Simulation summary

CsBaHgF<sub>6</sub> [No. 74] by r2SCAN shifted to the HSE06 gap -> refractive index at long wavelengths 1.64, electronic permittivity 2.69, refractive index at 589 nm 1.88, birefringence at long wavelengths 0.258, birefringence at 589 nm 0.626, onset of direct absorption at 1 per μm 2.28 eV
La<sub>2</sub>PtCu<sub>3</sub> [No. 69] by DFT-r2SCAN -> elastic constant (C44) 6.7 GPa, elastic constant (C55) 17.9 GPa, elastic constant (C66) 17.4 GPa
La<sub>4</sub>NiZn [No. 216] by DFT-r2SCAN -> reflectance (450 nm) 61 %, reflectance (550 nm) 67 %, reflectance (633 nm) 70 %, reflectance (650 nm) 70 %
RbYZnS3 [Cmcm] by r2SCAN with spin–orbit coupling -> valence spin splitting 0.00 meV, valence spin splitting coefficient α 0.00 eV Å, conduction spin splitting 0.00 meV, conduction spin splitting coefficient α 0.00 eV Å
ScB<sub>9</sub>N [No. 166] by DFT-r2SCAN -> states at the Fermi level 0.085 per eV per atom
Cu<sub>2</sub>ZnO<sub>4</sub> [No. 88] by DFT-r2SCAN -> hole mass (in the ab plane) 5.1 m_e, hole mass (along c) 28 m_e
TlAgPbF<sub>6</sub> [No. 102] by DFT-r2SCAN -> energy of formation -1.98 eV per atom
CaPtZn3 [Cmcm] by DFT-r2SCAN -> resistivity times mean free path along worst axis 20.0 ×10⁻¹⁶ Ω m²